1. orthorhombic NbI2Cl2 [Immm, orthorhombic]: HSE06+D3 calculated bandgap 1.85 eV
2. monoclinic Ce5Hf2O12 [C2/m, monoclinic]: r²SCAN (remark: the magnetic order is undecided) total magnetic moment per atom 0.00 Bohr magnetons per atom
3. monoclinic Cu2CdGeTe2S2(100) slab [C2, monoclinic]: r²SCAN VBM depth below vacuum 4.89 eV
4. HfTi2N2 [Immm]: anisotropic Eliashberg theory in r2SCAN anisotropic Migdal–Eliashberg critical temperature Tc calculated with r²SCAN 0.3 K
5. Sc8ZrN6 [R-3]: Meep, on r2SCAN 365 nm extinction ratio as a wire-grid polarizer 7.6 dB, optical transmission through the wire-grid polarizer (WGP) at 365 nm 66 %
6. orthorhombic La2AlSi3 [Imm2, orthorhombic]: r²SCAN total magnetic moment per atom 0.00 Bohr magnetons per atom
7. rhombohedral Ce6PaO12 [R-3, rhombohedral]: HSE calculated bandgap 0.00 eV
8. monoclinic ScV2O6 [Cm, monoclinic]: r2SCAN+U lowest optical phonon frequency at Γ 56 cm^-1